Calculated properties

crystal	symmetry	functional	perceptual lightness L*	CIE a*	b* value	C*ab
Mn3Sn	Fm-3m, #225	r2SCAN	72	-1	2	2
AuGe3La2Pt4	P-4m2, #115	r2SCAN	73	-2	2	3
Ru2ScZr2	Cmcm, #63	r2SCAN	78	0.00	4	4
CaGa2Sb2	R-3m, #166	r2SCAN+rVV10	74	-2	-3	4
Sc4Ni2Ga5	P2/m	r2SCAN	77	3	3	4
LaNi2Si3	I4/mmm, #139	r2SCAN	72	0.00	0.00	1
Cu3Zn4	P6_3/m, #176	r2SCAN	87	8	25	27
IrMgRuTi	F-43m, #216	r2SCAN	75	5	-7	9